SrRh5 (space group P6/mmm, #191), spin polarisation off
functional: r2SCAN
mean atomic volume: 17.3 A^3/atom

Ag3BiI6 (space group C2/m, #12)
functional: HSE06
calculated VBM–CBM gap: 2.15 eV